First-principles data

- cubic BN, Be(B)-V(N) pair, charge -1, spin 1/2, about Cs symmetry, nucleus: N with 4 B at 1.54 to 1.56 Å, 1.54 Å from the atom with the most spin, mean of 2 alike: HSE06 isotropic hyperfine parameter A_iso of ¹⁴N 4.45 MHz, ¹⁴N anisotropic hyperfine constant b (A∥ = a + 2b) 1.33 MHz, ¹⁴N quadrupole coupling constant e²qQ/h 0.18 MHz, quadrupole asymmetry parameter 0.34, spin density integrated over the atom's Voronoi cell 0.023 electrons, N_s↑ − N_s↓ in the atom's PAW sphere 0.001 electrons
- low-density amorphous InGaZnO4 (5.24 g/cm³), O atom (bonded to 2 Ga and 1 Zn; 2.69 Å from the defect) at an O vacancy with one H 3.1 Å away (charge -1; as H on metal; the missing O was bonded to 1 In, 2 Ga and 1 Zn; the metals nearest to the vacant site are Zn at 1.6 Å, In at 2.0 Å, Ga at 2.3 Å, In at 3.2 Å and Ga at 3.4 Å): HSE06 on r2SCAN geometries (remark: such values missed their lab check; a learned potential made the glass; it may ionize in a larger cell; metals trap two of the electrons, and in HSE06 such forms are almost never as stable as charge +1) electric quadrupole coupling constant C_Q of the O-17 nucleus 4.85 MHz
- α-GaN, Al(Ga)-Be(Ga) pair, charge 0, Cs symmetry, local vibrational mode: the 3rd highest of 8, in a phonon gap: r2SCAN (remark: its lab check passed, but had no case like this) vibrational frequency in the harmonic approximation 450 1/cm
- ZnTe in F-43m, Sb on Zn's site, in its lowest form at each charge: r2SCAN (remark: not checked against measurements) V_rel (q = +2, E_F = VBM) 31.9 Å3, defect relaxation volume in charge state +2 at E_F = E_CBM 64.3 Å3, slope of defect formation energy vs. (001) biaxial tensile strain, charge state +2, Fermi level at VBM -91 meV/%, dE_f/dε (uniaxial stress ∥ [110], tensile ε > 0, q = +2, E_F = E_VBM) -45 meV/%
- additional C atom in a-Ta50Si20N30, ensemble average over cells, no zero-point contribution: PBEsol on rescaled r2SCAN geometries (remark: not checked against measurements; a cell of the glass isn't fully settled; the settled glass's own saddles weren't calculated, which makes the barrier unsure; a most stable site has a host atom moved to another place, and a lower one may have been missed; for H in metallic glasses such barriers are mostly above the measured ones; a learned potential made the glass) diffusion activation energy 2.60 eV
- galena (PbS) in Fm-3m, cubic, Cr(i) defect, Δμ_i = 0 for all elements, relative to the elemental phases: r2SCAN+rVV10 with HSE06 band edges (remark: a lower state may be missing; not checked against measurements) defect formation energy at mid-gap 1.04 eV, favored charge state for the Fermi level at the gap center 1 e
- Ni2Al3 in P-3m1, trigonal, freestanding 0.76 nm (10-10) film, 7 atomic layers, Al-terminated on both sides, T = 300 K, transport along [1-210]: r2SCAN (remark: not checked against measurements) Sharvin conductance per unit width 4.12 G₀/nm, ballistic conductance per unit area 0.418 ×10¹⁵ S/m², ballistic G/A as a fraction of the bulk value 0.736, conductivity relative to bulk at the same constant relaxation time 0.580
- bilayer of H-WSTe (S-W-Te from the bottom) with its upper layer shifted 1/6 of the cell's long diagonal from AbA AbA stacking, sites lettered from the bottom, anions in capitals, AbA BcB is at 1/3: r2SCAN+rVV10 (remark: not checked against measurements; rough, as the gap is nearly or fully closed) ΔE_tot w.r.t. AbA BcB stacking 50.66 meV per unit cell, vertical separation between the closest atomic planes of neighboring layers 3.677 Å, electrostatic potential difference (vacuum above minus vacuum below) 2727.4 mV
- rutile (TiO2), Pt(Ti) defect, charge +1, spin 1/2, about C1 symmetry, nucleus: O with 3 Ti at 1.92 to 2.05 Å, 2.77 Å from the atom with the most spin: r2SCAN on HSE06 geometries (remark: the sign means little, as η is near 1) ¹⁷O quadrupole coupling constant 1.18 MHz
- atomic H on PF3-precovered Ir(111) (2.9 PF3/nm²), 1.03 nm² surface supercell: RPBE//rev-vdW-DF2 (remark: the same calculation in rev-vdW-DF2 missed its lab check on clean surfaces) E_form (ref. H2(g)) -0.35 eV, change in E_ads with respect to the pristine surface (positive = less strongly bound) 0.03 eV
- Zr-site Li in amorphous Ni50Zr50, averaged over sites: PBEsol on r2SCAN geometries (remark: not checked against measurements; a learned potential made the glass; only 1 site gave a value; sites were chosen for an easy hop of the host's atom) binding energy of the solute–V_Zr pair at neighbouring sites (positive = bound) -0.15 eV, E_m (hop into adjacent Zr vacancy) 0.11 eV
- Ga-vacancy defect near the interface of a pseudomorphically strained Al0.5Ga0.5N epilayer on GaN(0001), 1.0 Å into the GaN from interface 1 (Ga-face (0001) GaN against Al0.5Ga0.5N), site bonded to 4 N: HISS (remark: one site in one model; the defect moves or rebonds away from this site; includes a wider rearrangement of the stack; the same calculation in HSE06 missed its lab check) +3/0 trap level above the GaN valence band edge 0.98 eV
- zinc-blende InP, P(i) defect, charge -1, C2 symmetry, local vibrational mode: the 3rd highest of 4 found about its light atoms, in a phonon gap: r2SCAN (remark: its lab check passed, but had no case like this; may depend on the cell's size and k-points) vibrational frequency in the harmonic approximation 259 1/cm
- Mo3Si in Pm-3n, cubic, neutral V(Mo) defect, Δμ_i ≤ 0 and vacancy E_f ≥ 0 as the only bounds on the rich limits, no limits from other compounds: r2SCAN (remark: not checked against measurements) E_f (Mo-rich) 2.22 eV, E_f (Si-rich) 1.78 eV
- the reaction SiClCH3* → SiCH3* + Cl* on Ni/Si-terminated NiSi(010) (axes b < a < c): harmonic transition-state theory on rev-vdW-DF2 (remark: this method missed its lab check on barriers; the surface itself rearranges; the barrier may be too low, as DFT didn't follow the whole path) log10(k_f/s⁻¹) at 200 °C 8.3, log10(k_f/s⁻¹) at 300 °C 9.0, log10(k_f/s⁻¹) at 400 °C 9.5, log10(k_rev/s⁻¹) at 300 °C, per site at unit coverages 6.1
- CH3O adsorbed on the Rh(211) surface precovered with 9.4 × 10^14 CO/cm², 1.07 nm² surface supercell: rev-vdW-DF2 shortest adsorbate-to-substrate O–Rh bond distance 2.04 Å, length of the C–H bond in the adsorbed state 1.10 Å, length of the C–O bond in the adsorbed state 1.44 Å
- gaseous Y(MeCp)2, name: bis(methylcyclopentadienyl)yttrium: ωB97M-V//ωB97X-D3(BJ) (remark: spin-contaminated) Y(4d) character of the attached electron's orbital at the anion's equilibrium geometry 20 %, excess-electron orbital weight outside the occupied free-atom shells (relaxed anion) 24 %, root-mean-square radius of the excess electron's orbital at the optimized anion geometry 3.1 Å
- atomic H adsorbed on Si-terminated C54-TiSi2(111) precovered with 1.7 C6H6 per nm², 1.82 nm² cell: optB88-vdW//rev-vdW-DF2 (remark: the same calculation in rev-vdW-DF2 missed its lab check on clean surfaces) E_form (ref. H2(g)) -0.25 eV
- C in Fd-3m, cubic, Be(C)-H(i) pair, spin-1/2 center with charge 0, near-Cs symmetry: DD-PBE0 on HSE06 geometries (remark: probably depends on the cell's size) spin population summed over all Be atoms 0.07 electrons, spin population summed over all C atoms 0.90 electrons, spin population summed over all H atoms 0.03 electrons
- fully dehydroxylated α-quartz SiO2(0001) (siloxane-terminated), band of the symmetric N-C stretch of CH3 bonded to N (mixed with the rock of CH3 bonded to N; Si-N stretch of N bonded to two C and Si; one mode per cell) at the reacting site after the step SiMe3(NMe2) → SiMe3* + NMe2*, 1.4 nm² supercell: rev-vdW-DF2 (remark: such values missed their lab check in r2SCAN+rVV10; the product may have lower forms) vibrational frequency in the harmonic approximation 990 1/cm
- ordered Hf0.5Zr0.5O2 in P-1, triclinic, Ta(i) defect, ordered alloy, under the most favorable growth conditions for the defect, Δμ_Ta = 0 eV relative to the elemental phase: r2SCAN with HSE06 band edges (remark: a lower state may be missing; not checked against measurements) formation energy at the VBM for charge state 0 5.63 eV, formation energy at the VBM for charge state -1 10.37 eV
- non-crystalline Al2O3 layer over a non-crystalline In3GaZn2O8 underlayer, O atom (bonded to 1 H at 0.99 Å, 1 Al at 1.99 Å, 1 Zn at 2.07 Å and 1 In at 2.39 Å; bonded to the added H; 0.7 Å into the amorphous In3GaZn2O8 from the interface) at an In vacancy with added 2 H (charge +1; 1.5 Å into the amorphous In3GaZn2O8 from the interface) in a stack: HSE06 ΔSCF (remark: atoms' shifts narrowly missed their lab check; one small model of the interface; includes a wider rearrangement of the stack) O 1s binding energy shift relative to the average inside the defect-free amorphous In3GaZn2O8 1.42 eV
- interstitial hydrogen in amorphous gallium tin oxide (Ga:Sn = 1:1), charge +1, H bonded to an O whose neighbours are Sn at 2.09 Å, Sn at 2.17 Å, Ga at 2.25 Å, next O at 1.68 Å from the H: r2SCAN (remark: a learned potential made the glass; this method's wavenumbers just missed their lab check) O-H stretching mode frequency (harmonic) 3093 1/cm, O-H bond length 0.997 Å, net charge on H by Bader partitioning 0.64 e
- 2H-WS2:Tc (P63/mmc, [Tc] = 7.7×10²⁰ cm⁻³, 4.17% of W sites), bulk layered, fixed cell of the undoped crystal (r2SCAN+rVV10), periodic neutral dopants, C2v site, SOC excluded: TASK on r2SCAN+rVV10 geometries (remark: not checked against measurements; another form is close in energy, and other methods may prefer it) doping-induced valence band edge shift (aligned at the host cores) -0.047 eV, fraction of spectral weight preserved at the valence band edge 94 %, percentage contribution of technetium to the valence band maximum (VBM) 5.2 %, VBM exchange splitting ΔE_ex (minority − majority) 0.047 eV, shift of the conduction band minimum on doping, referenced to the host atomic cores -0.006 eV, band-unfolding weight of the CBM state 75 %
- water-phase oxidation of Si-Si in the silicon model cluster SiH(OH)2-SiH3 by H2O2 with the F⁻ anion, 3 more explicit waters, c(etchant) = 1 mol/L, etchant preassembled, oxidation in multiple steps: ωB97M-V/SMD//B3LYP-D4 (remark: this method missed its lab check) ΔG‡ component at 25 °C from the electronic energy in vacuum -77.8 kJ/mol, continuum solvation correction ΔΔG_solv to the free-energy barrier at 25 °C 87.4 kJ/mol, ΔZPE‡ at 25 °C 0.1 kJ/mol, thermal contribution to the activation enthalpy (excluding zero-point energy) at 25 °C -1.9 kJ/mol, entropy term (-TΔS) of the free energy barrier at 25 °C 55.2 kJ/mol
- N-for-O substitution in amorphous Ga-Zn oxide with 5 Ga to every 1 Zn, O site originally coordinated by two Ga at 1.81 and 1.92 Å and one Zn at 2.02 Å: HSE06 (relaxed in HSE06) (remark: a learned potential made the glass; not checked against measurements, and a related check on crystals missed; one site in one model) effective two-electron correlation energy (U_eff) 0.01 eV
- reaction H2* → 2 H* on Si-terminated PtSi(011) (axes b < a < c) precovered with 11.4 F per nm², 1.58 nm² surface supercell: harmonic transition-state theory on r2SCAN+rVV10//rev-vdW-DF2 (remark: the same calculation in rev-vdW-DF2 missed its lab check on clean surfaces' barriers; the layer has a lower arrangement that the search missed; the surface itself rearranges; counts from the reactant's rearranged layer; the search may have missed a lower arrangement of the layer; may include a further rebuilding of the surface; the layer is metastable) common logarithm of the reaction probability per surface collision from the gas phase at 300 °C, layer blocking not included -12.7
- the reaction Ru(CH2CHCHCH2)(CO)3* → Ru(CH2CHCHCH)(CO)3* + H* on Ru(0001) precovered with 7.5 NH per nm², 1.59 nm² cell: harmonic transition-state theory on rev-vdW-DF2 (remark: this method missed its lab check on clean surfaces' barriers; a ligand is bound by another atom than usual; the layer has a lower arrangement that the search missed; may be too fast, as any rise to the separated fragments isn't counted) log10(k_f/s⁻¹) at 200 °C 9.6, log10(k_f/s⁻¹) at 300 °C 10.2, log10(k_f/s⁻¹) at 400 °C 10.5
- Ti occupying Ru sites at a symmetric tilt boundary in CsCl-type RuAl (Σ = 5, boundary plane (210), tilt axis [001]), solute coverage of 0.84 nm⁻²: PBEsol + Landauer transport (remark: the same calculation in r2SCAN missed its lab check on pure metals' clean boundaries; may not be converged) solute-induced increase in specific grain boundary resistance 0.32 fΩ m², RA product 2.02 fΩ m², ⟨R⟩, average electron reflection probability 73.0 %, G/A (Landauer) 0.3614 ×10¹⁵ S/m²
- amorphous Ga-Zn oxide (Ga:Zn = 2:1), Zn atom (bonded to 4 O; 3.47 Å from the defect) at an O vacancy holding one H (charge -1; as H on metal; the missing O was bonded to 3 Ga; nearest metals Ga at 1.2 Å, Ga at 1.8 Å, Ga at 2.8 Å, Ga at 2.9 Å and Zn at 3.5 Å): r2SCAN (remark: not checked against measurements; a learned potential made the glass; metals trap two of the electrons; without the cell's charged background, about 0.2 eV higher per unit of positive charge; with the core hole its sign may differ) initial-state Zn 1s core-level shift (CLS) from the mean Zn binding energy in the defect-free film -0.04 eV, Zn 1s binding energy shift in the initial-state approximation, relative to the same atom without the defect 0.20 eV
- the reaction iPr-amd* + HCOOH* → HiPr-amd* + HCOO* on Co(0001), HiPr-amd: N,N'-diisopropylacetamidine, iPr-amd: N,N'-diisopropylacetamidinate: harmonic transition-state theory on optB88-vdW//rev-vdW-DF2 (remark: the same calculation in rev-vdW-DF2 missed its lab check on barriers) log10 of the forward rate constant in s⁻¹ at 200 °C, per site at unit coverages 9.2, log10 of the forward rate constant in s⁻¹ at 300 °C, per site at unit coverages 9.7, log10 of the forward rate constant in s⁻¹ at 400 °C, per site at unit coverages 10.0, log10(k_rev/s⁻¹) at 300 °C, per site at unit coverages 7.1
- Si on C's site near the interface of nitrided SiO2 on the polar faces of 4H-SiC, 3.1 Å into the 4H-SiC from interface 2, the C face, (000-1), of 4H-SiC against nitrided SiO2, at a site bonded to 4 Si: HISS (remark: one site in one model; not converged with the cell's size; the same calculation in HSE06 missed its lab check) effective U for charge state 0 2.84 eV